Relaxed structures from a DFT study of In on B's site at the As core of the 90° Shockley partial in BAs (F-43m)

They can include metastable forms and reference structures, such as a clean host or a free molecule. Learned potentials proposed many of the starting structures, and made any amorphous part.

The defect in the dipole's cell (As288B287In, charge +2), relaxed in r2SCAN:
576
Lattice="16.5858 -16.6472 0.0114 18.557 16.6472 -0.0169 0 0 13.5337" pbc="T T T"
As 17.33 -14.202 0.037
B 19.244 -13.498 0.033
As 13.294 -11.42 0.021
As 19.149 -11.428 0.023
B 15.244 -10.73 0.023
B 21.066 -10.717 0.015
As 9.285 -8.658 0.011
As 21.027 -8.669 0.011
As 15.203 -8.646 0.018
B 17.158 -7.967 0.017
As 22.955 -5.962 0
As 17.17 -5.89 0.017
B 24.897 -5.343 0.005
B 7.258 -5.165 0.013
B 13.262 -5.167 0.013
B 19.129 -5.213 0.013
As 24.889 -3.331 0.002
As 30.613 -3.196 0.017
As 7.188 -3.073 0.009
As 13.339 -3.079 0.014
As 19.202 -3.139 0.017
B 21.165 -2.467 0.014
B 3.215 -2.427 0.034
B 15.35 -2.412 0.016
As 21.335 -0.386 0.028
As 32.311 -0.361 0.032
As 15.571 -0.336 0.028
B 23.31 0.26 0.04
B 30.327 0.332 0.05
B 17.554 0.351 0.015
As 23.753 2.337 0.008
As 17.798 2.425 0.015
As 29.997 2.42 0.019
As 6.49 2.486 0.013
As 12.069 2.55 0.025
B 19.79 3.116 0.015
B 31.945 3.143 0.013
B 14.004 3.176 0.011
As 14.083 5.229 0.008
As 19.897 5.193 0.011
B 16.025 5.904 0.008
B 21.881 5.873 0.012
B 27.856 5.872 -0.004
As 16.055 7.967 0.007
As 21.91 7.963 0.009
B 12.185 8.644 0.006
B 17.997 8.662 0.007
B 23.878 8.66 0.006
As 12.168 10.694 0.008
As 17.974 10.736 0.008
As 23.859 10.758 0.005
B 14.09 11.392 0.002
B 19.914 11.434 0.008
As 19.834 13.511 0.013
B 15.922 14.192 0.012
As 2.992 -0.336 0.079
B 0.999 0.358 0.056
B 6.74 0.393 0.086
B 11.607 0.567 0.296
B 9.951 0.561 0.995
As 9.326 2.539 1.533
As 10.302 -2.999 1.596
B 7.364 5.955 1.647
As 14.408 -14.201 1.722
B 16.337 -13.497 1.724
As 16.235 -11.423 1.716
As 22.037 -11.404 1.698
B 12.293 -10.719 1.712
B 18.17 -10.736 1.713
As 18.128 -8.665 1.708
As 23.927 -8.661 1.679
As 12.257 -8.629 1.703
B 8.293 -7.954 1.708
B 20.066 -7.981 1.705
B 25.873 -8.016 1.693
B 14.222 -7.945 1.711
As 25.857 -5.987 1.697
As 14.232 -5.858 1.711
As 20.071 -5.923 1.705
As 8.29 -5.83 1.699
B 22.012 -5.263 1.697
B 16.209 -5.188 1.711
B 27.761 -5.248 1.7
B 10.279 -5.118 1.655
As 22.061 -3.212 1.702
As 27.718 -3.168 1.702
As 4.24 -3.1 1.725
As 16.286 -3.109 1.716
B 23.999 -2.588 1.701
B 29.649 -2.522 1.707
B 6.199 -2.364 1.735
B 12.382 -2.351 1.689
B 18.27 -2.429 1.712
As 24.147 -0.551 1.705
As 29.433 -0.482 1.71
As 18.449 -0.352 1.72
In 26.804 0.166 1.696
B 20.427 0.337 1.711
B 14.692 0.365 1.733
B 33.233 0.358 1.714
As 14.905 2.443 1.705
As 20.74 2.406 1.705
As 3.639 2.453 1.718
As 26.91 2.628 1.702
B 16.866 3.126 1.707
B 22.788 3.069 1.703
B 28.961 3.141 1.702
B 5.52 3.189 1.695
B 11.181 3.297 1.686
As 16.971 5.201 1.7
As 22.866 5.163 1.7
As 28.891 5.22 1.697
As 11.207 5.304 1.691
B 24.867 5.835 1.698
B 13.144 5.932 1.693
B 18.933 5.891 1.701
As 13.157 7.975 1.692
As 18.969 7.97 1.699
As 24.882 7.96 1.695
B 15.089 8.659 1.695
B 20.928 8.663 1.699
As 15.065 10.719 1.695
As 20.91 10.749 1.7
B 16.989 11.424 1.697
B 22.864 11.46 1.699
As 16.908 13.497 1.698
B 18.826 14.204 1.701
As 18.616 16.297 1.711
As 12.729 -0.278 1.772
B 3.962 0.376 1.782
As 6.028 -0.267 1.876
As 9.848 -0.232 3.032
B 9.398 -2.298 3.297
B 8.353 3.268 3.254
As 8.331 5.292 3.318
As 17.328 -14.201 3.418
B 19.243 -13.494 3.417
As 13.295 -11.422 3.405
As 19.148 -11.428 3.406
B 15.245 -10.732 3.408
B 21.07 -10.73 3.397
As 9.284 -8.658 3.403
As 21.029 -8.676 3.394
As 15.204 -8.648 3.402
B 17.159 -7.969 3.401
B 22.962 -8 3.38
B 11.256 -7.936 3.392
As 22.954 -5.965 3.389
As 17.172 -5.891 3.401
As 11.257 -5.82 3.375
B 24.897 -5.345 3.391
B 13.251 -5.152 3.404
B 19.13 -5.213 3.398
B 7.308 -5.106 3.401
As 24.889 -3.332 3.4
As 30.615 -3.195 3.397
As 13.306 -3.057 3.414
As 19.205 -3.139 3.4
As 7.295 -2.97 3.398
B 21.166 -2.467 3.393
B 3.197 -2.431 3.409
B 15.332 -2.406 3.413
As 21.335 -0.386 3.389
As 32.315 -0.361 3.395
As 2.966 -0.339 3.43
B 23.31 0.259 3.369
B 30.331 0.331 3.368
B 0.985 0.359 3.414
B 11.789 0.394 3.449
B 17.541 0.353 3.429
As 23.753 2.337 3.396
As 17.798 2.427 3.401
As 29.997 2.419 3.388
As 12.033 2.483 3.375
As 6.469 2.551 3.4
B 25.861 3.046 3.438
B 13.981 3.14 3.393
B 19.791 3.117 3.394
B 31.945 3.142 3.394
As 14.07 5.209 3.384
As 19.9 5.197 3.391
As 25.851 5.161 3.429
B 16.018 5.891 3.39
B 21.886 5.879 3.388
B 27.856 5.872 3.396
B 10.254 5.958 3.375
As 10.25 7.984 3.38
As 16.049 7.96 3.385
As 21.918 7.973 3.387
B 12.186 8.65 3.373
B 17.992 8.656 3.389
B 23.892 8.679 3.386
As 12.169 10.698 3.373
As 17.969 10.732 3.388
As 23.886 10.79 3.385
B 14.091 11.394 3.387
B 19.908 11.43 3.39
As 19.823 13.507 3.39
B 15.925 14.193 3.385
B 26.778 -2.615 3.518
As 15.543 -0.33 3.453
B 6.92 0.557 3.696
As 26.416 -0.669 4.055
B 8.566 0.55 4.407
As 9.194 2.517 4.934
As 10.289 -2.998 5.046
As 24.157 -0.597 5.005
B 7.371 5.944 5.034
As 14.401 -14.207 5.109
B 16.333 -13.503 5.11
As 16.234 -11.427 5.102
As 22.035 -11.395 5.096
B 12.289 -10.735 5.096
B 18.17 -10.737 5.099
As 18.128 -8.666 5.094
As 23.932 -8.665 5.067
As 12.254 -8.64 5.085
B 8.29 -7.953 5.094
B 14.221 -7.953 5.092
B 20.067 -7.982 5.088
B 25.872 -8.006 5.083
As 25.868 -5.979 5.089
As 14.234 -5.864 5.09
As 20.073 -5.922 5.089
As 8.289 -5.834 5.09
B 22.013 -5.262 5.082
B 27.811 -5.34 5.1
B 16.212 -5.192 5.092
B 10.272 -5.118 5.071
As 27.801 -3.321 5.121
As 22.051 -3.215 5.09
As 4.22 -3.118 5.092
As 16.297 -3.113 5.095
B 23.982 -2.615 5.084
B 29.652 -2.508 5.087
B 6.159 -2.366 5.089
B 18.281 -2.428 5.094
B 12.334 -2.346 5.125
As 18.485 -0.352 5.103
As 29.505 -0.405 5.076
B 20.463 0.34 5.089
B 3.845 0.372 5.133
B 33.227 0.353 5.096
As 14.89 2.442 5.096
As 20.742 2.412 5.082
As 27.008 2.365 5.128
As 3.635 2.46 5.098
B 16.863 3.122 5.091
B 22.771 3.084 5.071
B 28.973 3.107 5.098
B 5.524 3.208 5.097
B 11.132 3.171 5.061
As 11.18 5.232 5.061
As 16.97 5.199 5.084
As 22.859 5.177 5.079
As 28.888 5.194 5.085
B 13.124 5.897 5.07
B 18.934 5.887 5.083
B 24.848 5.882 5.091
As 13.147 7.952 5.065
As 18.968 7.966 5.08
As 24.872 7.982 5.084
B 15.085 8.641 5.074
B 20.926 8.656 5.081
As 15.067 10.701 5.071
As 20.905 10.741 5.079
B 16.989 11.42 5.078
B 22.857 11.447 5.077
As 16.913 13.496 5.077
B 18.833 14.202 5.084
As 18.632 16.296 5.097
As 5.796 -0.286 5.179
As 12.498 -0.257 5.249
B 14.575 0.371 5.157
B 27.585 0.33 5.286
As 8.67 -0.264 6.413
B 9.138 -2.328 6.673
As 23.754 2.369 6.745
B 8.349 3.247 6.665
As 8.322 5.275 6.72
As 17.334 -14.201 6.803
B 19.247 -13.496 6.8
As 13.288 -11.435 6.791
As 19.153 -11.424 6.791
B 15.24 -10.735 6.793
B 21.071 -10.71 6.783
As 9.283 -8.667 6.785
As 15.201 -8.65 6.787
As 21.036 -8.658 6.78
B 11.255 -7.954 6.773
B 17.158 -7.966 6.786
B 22.972 -7.979 6.762
As 17.173 -5.888 6.786
As 22.976 -5.935 6.771
As 11.269 -5.844 6.756
B 24.921 -5.289 6.78
B 7.256 -5.163 6.781
B 13.259 -5.17 6.781
B 19.135 -5.206 6.783
As 24.948 -3.247 6.785
As 30.639 -3.215 6.767
As 7.187 -3.072 6.776
As 13.339 -3.08 6.783
As 19.213 -3.13 6.787
B 26.889 -2.622 6.803
B 21.18 -2.456 6.78
B 3.214 -2.427 6.798
B 15.351 -2.413 6.785
As 21.409 -0.381 6.755
As 32.329 -0.374 6.803
As 2.994 -0.336 6.844
As 15.579 -0.336 6.802
B 23.433 0.3 6.755
B 30.363 0.304 6.787
B 1.002 0.357 6.82
B 17.57 0.351 6.791
As 17.805 2.425 6.783
As 30.001 2.38 6.792
As 6.49 2.484 6.78
As 12.069 2.55 6.791
B 25.828 3.035 6.755
B 19.798 3.113 6.78
B 31.944 3.13 6.79
B 14.004 3.176 6.776
As 14.083 5.229 6.769
As 19.898 5.192 6.777
As 25.85 5.151 6.762
B 10.252 5.934 6.752
B 16.025 5.904 6.773
B 21.881 5.869 6.776
B 27.845 5.856 6.77
As 10.252 7.965 6.756
As 16.055 7.967 6.77
As 21.91 7.962 6.774
B 12.199 8.608 6.764
B 17.997 8.661 6.771
B 23.875 8.667 6.775
As 12.193 10.637 6.765
As 17.975 10.735 6.771
As 23.856 10.761 6.773
B 14.102 11.373 6.761
B 19.914 11.433 6.773
As 19.834 13.51 6.777
B 15.939 14.181 6.773
B 6.739 0.392 6.853
As 27.15 -0.612 6.986
B 11.606 0.566 7.063
B 9.95 0.56 7.762
As 9.327 2.536 8.3
As 23.929 -8.662 8.446
B 10.278 -5.119 8.422
As 10.302 -3 8.363
B 7.364 5.955 8.413
As 14.419 -14.209 8.489
B 16.344 -13.497 8.491
As 16.239 -11.423 8.483
As 22.039 -11.403 8.465
B 12.26 -10.775 8.479
B 18.175 -10.73 8.48
As 12.236 -8.662 8.47
As 18.135 -8.657 8.475
B 8.291 -7.953 8.475
B 14.21 -7.964 8.478
B 20.077 -7.965 8.471
B 25.871 -8.019 8.46
As 25.867 -5.99 8.464
As 14.226 -5.868 8.478
As 20.091 -5.9 8.472
As 8.289 -5.829 8.466
B 27.81 -5.375 8.467
B 16.207 -5.192 8.478
B 22.04 -5.224 8.464
As 27.82 -3.368 8.468
As 22.108 -3.157 8.469
As 4.238 -3.099 8.492
As 16.289 -3.109 8.483
B 29.701 -2.594 8.474
B 24.062 -2.499 8.468
B 6.197 -2.363 8.502
B 12.381 -2.351 8.456
B 18.277 -2.428 8.479
As 29.459 -0.563 8.484
As 18.496 -0.354 8.487
As 24.256 -0.422 8.471
As 12.729 -0.278 8.539
B 20.515 0.338 8.478
B 26.171 0.292 8.466
B 3.962 0.375 8.549
B 14.693 0.367 8.5
B 33.249 0.35 8.481
As 26.741 2.324 8.468
As 14.906 2.445 8.472
As 20.759 2.409 8.472
As 3.64 2.453 8.485
B 28.884 2.981 8.469
B 16.869 3.127 8.474
B 22.795 3.069 8.47
B 5.521 3.189 8.462
B 11.181 3.294 8.453
As 28.834 5.126 8.464
As 16.971 5.202 8.467
As 22.867 5.166 8.467
As 11.209 5.299 8.457
B 24.863 5.85 8.466
B 13.148 5.92 8.46
B 18.933 5.89 8.468
As 13.166 7.955 8.459
As 18.968 7.969 8.466
As 24.877 7.968 8.462
B 15.093 8.652 8.462
B 20.926 8.661 8.466
As 15.074 10.711 8.462
As 20.908 10.748 8.467
B 16.996 11.418 8.464
B 22.861 11.462 8.466
As 16.918 13.489 8.465
B 18.831 14.201 8.468
As 18.626 16.295 8.478
As 6.028 -0.268 8.643
As 9.847 -0.233 9.798
As 27.175 -0.609 9.935
B 8.352 3.265 10.02
B 22.973 -7.982 10.142
As 11.256 -5.825 10.139
B 24.923 -5.29 10.15
B 26.893 -2.621 10.131
B 9.397 -2.297 10.063
As 30.003 2.379 10.149
As 12.033 2.482 10.143
As 8.331 5.288 10.084
B 10.254 5.953 10.14
As 10.253 7.976 10.145
B 12.2 8.614 10.149
As 12.195 10.641 10.149
As 17.333 -14.2 10.185
B 19.246 -13.492 10.183
As 13.289 -11.437 10.168
As 19.152 -11.424 10.171
B 15.241 -10.736 10.171
B 21.074 -10.723 10.162
As 9.282 -8.668 10.163
As 15.203 -8.652 10.167
As 21.038 -8.664 10.159
B 17.159 -7.967 10.166
B 11.25 -7.943 10.155
As 17.176 -5.889 10.165
As 22.977 -5.935 10.152
B 13.249 -5.155 10.169
B 19.136 -5.206 10.163
B 7.307 -5.104 10.167
As 24.951 -3.244 10.15
As 30.642 -3.215 10.181
As 13.306 -3.058 10.179
As 19.216 -3.13 10.163
As 7.294 -2.969 10.165
B 21.182 -2.456 10.161
B 3.196 -2.431 10.178
B 15.333 -2.405 10.177
As 21.412 -0.381 10.195
As 32.336 -0.373 10.162
As 2.967 -0.339 10.198
As 15.551 -0.33 10.214
B 23.435 0.3 10.19
B 30.373 0.303 10.169
B 0.989 0.358 10.184
B 11.788 0.395 10.214
B 17.558 0.353 10.186
As 17.804 2.427 10.167
As 23.755 2.368 10.194
As 6.468 2.55 10.167
B 25.829 3.034 10.181
B 13.981 3.14 10.162
B 19.799 3.114 10.163
B 31.945 3.129 10.151
As 25.85 5.15 10.168
As 14.07 5.208 10.156
As 19.901 5.195 10.158
B 16.018 5.891 10.159
B 21.886 5.875 10.158
B 27.845 5.855 10.156
As 16.049 7.96 10.157
As 21.918 7.972 10.155
B 17.992 8.656 10.159
B 23.889 8.685 10.151
As 17.97 10.731 10.159
As 23.884 10.794 10.151
B 14.104 11.375 10.162
B 19.908 11.429 10.159
As 19.823 13.506 10.161
B 15.942 14.182 10.159
B 6.919 0.556 10.463
B 8.565 0.55 11.173
B 27.583 0.329 11.647
As 9.194 2.517 11.701
As 23.932 -8.665 11.829
As 12.254 -8.64 11.848
B 25.871 -8.006 11.84
As 25.868 -5.978 11.842
B 22.014 -5.262 11.846
B 27.811 -5.34 11.836
B 10.272 -5.118 11.835
As 27.802 -3.322 11.817
As 22.051 -3.215 11.848
As 10.289 -2.998 11.811
As 27.009 2.365 11.808
B 28.974 3.107 11.84
B 11.132 3.171 11.829
As 11.18 5.232 11.83
As 28.888 5.194 11.842
B 7.371 5.943 11.797
B 13.124 5.897 11.848
B 24.848 5.882 11.838
As 13.147 7.951 11.849
As 18.968 7.966 11.849
As 24.872 7.982 11.841
B 15.085 8.641 11.85
B 20.926 8.656 11.849
As 20.905 10.741 11.848
B 22.857 11.447 11.846
As 14.402 -14.207 11.872
B 16.334 -13.502 11.874
As 16.234 -11.427 11.865
As 22.035 -11.395 11.862
B 12.289 -10.735 11.857
B 18.17 -10.737 11.863
As 18.128 -8.665 11.858
B 8.29 -7.953 11.854
B 14.221 -7.952 11.856
B 20.067 -7.982 11.852
As 14.234 -5.864 11.854
As 20.073 -5.922 11.852
As 8.289 -5.834 11.853
B 16.212 -5.192 11.856
As 4.22 -3.118 11.86
As 16.297 -3.113 11.858
B 23.982 -2.615 11.853
B 29.652 -2.508 11.859
B 6.159 -2.367 11.856
B 18.282 -2.428 11.856
B 12.334 -2.346 11.89
As 24.156 -0.597 11.938
As 18.487 -0.352 11.864
As 29.505 -0.406 11.873
As 5.796 -0.286 11.948
B 20.464 0.341 11.862
B 3.845 0.372 11.901
B 14.574 0.372 11.917
B 33.23 0.353 11.872
As 14.89 2.442 11.862
As 20.742 2.413 11.86
As 3.635 2.46 11.865
B 16.863 3.122 11.855
B 22.771 3.085 11.867
B 5.524 3.208 11.863
As 16.97 5.199 11.851
As 22.859 5.178 11.854
B 18.934 5.887 11.851
As 15.067 10.701 11.852
B 16.989 11.42 11.852
As 16.913 13.495 11.857
B 18.833 14.203 11.857
As 18.633 16.297 11.867
As 12.498 -0.257 12.012
As 26.414 -0.671 12.877
As 8.67 -0.264 13.18
B 26.778 -2.614 13.417
B 9.14 -2.328 13.439
B 8.349 3.249 13.431
B 22.961 -7.997 13.525
B 11.261 -7.946 13.537
As 11.27 -5.84 13.52
B 25.86 3.046 13.497
As 25.851 5.161 13.501
As 8.322 5.278 13.486
B 10.251 5.939 13.517
As 10.249 7.974 13.521
